Simulation summary

methylated amorphous SiO2 with 2.8 Si-CH3/nm² and 1.4 OH/nm² (model of SiOCH), reaction C-H* + RuO4 → C-(RuO4·H)* at a full inhibitor layer of acetic acid (bound by AcOH + OH* → C2H3O2* + H2O; 0.7 per nm²), 1.45 nm² cell, gas at 10 Pa / transition-state theory on r²SCAN+rVV10 (remark: not checked against measurements; one patch of a glass that a learned potential made; the slab may have a lower form; with estimated vibrations) / E_a(from adsorbed state, 250 °C) in the Arrhenius rate law: 1.25 eV / log10 of the attempt frequency for reaction from the adsorbed state in s⁻¹ at 250 °C: 11.8 / log10 of the first-order rate constant for reaction of the adsorbed species, in s⁻¹, at 250 °C: -0.2 / common logarithm of the rate coefficient for the reverse process (per second) at 250 °C: -1.5 / log10(forward TOF / s⁻¹) at 250 °C, without the back reaction: -6.6